Calculated properties

formula & symmetry & case & method & remark & surface energy [J/m2] & experimental value \\
\hline
orthorhombic alumina & Cmc2₁ & (100) surface, t_film = 9.7 Å & r2SCAN & - & 1.96 & Al2O3 (phase not stated): mean surface energy = 0.9 J/m² \\
tetragonal V₈Ir & I4/mmm & (100) surface, t_film = 13.3 Å & PET-OMAD-S (machine-learned potential) & - & 3.05 & - \\
cubic AgInBi & F4̄3m & (110) surface, t_film = 7.2 Å & PET-OMAD-S (machine-learned potential) & - & 0.49 & - \\
tetragonal VCo₄Al₅ & P4/mmm & (110) surface, t_film = 7.9 Å & HSE06 & doubtful: it includes the strain energy of another functional's geometry & 2.40 & - \\
tetragonal Cd₃Zn₂S₃Te₂ & I4̄m2 & (100) surface, t_film = 8.4 Å & HSE06 & - & 0.28 & - \\
tetragonal Rb₄GaI₅ & I4 & (110) surface, t_film = 15.9 Å & PBEsol & - & 0.14 & - \\
orthorhombic Fe₃RhPd₂ & Cmmm & (100) surface, t_film = 3.8 Å & PBEsol+SOC & - & 2.23 & - \\
tetragonal CsAuC₂ & P4/mmm & (110) surface, t_film = 6.7 Å & r²SCAN+rVV10+SOC & - & 0.20 & - \\